SiO2(101) (α-cristobalite) terminated by 2.4 OH and 2.4 trimethylsilyloxy groups per nm², band of the O-H stretch of OH bonded to Si (one mode per cell) at the reacting site before the step O-H* + SiMe3(NMe2) → O-SiMe3* + HNMe2, cell area 1.6 nm²
functional: rev-vdW-DF2
remark: such values missed their lab check in r2SCAN+rVV10; one of several forms of this termination
wave number (harmonic): 3669 1/cm

clean Si(001)-(2×1) surface, band of the rock of GeH2 bonded to Ge (mixed with the wag of H bonded to Ge and Si; rock of GeH2 bonded to two Ge; one mode per cell) at the reacting site after the step Ge2H6(g) → Ge2H5* + H* (at the two atoms of one dimer (bare Si and bare Ge)), cell area 2.4 nm²
functional: r2SCAN+rVV10
remark: the product may have lower forms
wave number (harmonic): 426 1/cm

hydroxylated m-HfO2(001) with 7.6 bridging OH/nm², band of the Hf-Cl stretch of Cl bonded to Hf (one mode per cell) at the reacting site after the step O-H* + O-HfCl3* → (O)2HfCl2* + HCl (earlier: HfCl4 binds at O-H and loses Cl as HCl; one surface proton had also moved), cell area 1.1 nm²
functional: GGA-PBEsol
remark: such values missed their lab check in r2SCAN+rVV10; the product may have lower forms; less sure, as it couples to atoms that were held
wave number (harmonic): 366 1/cm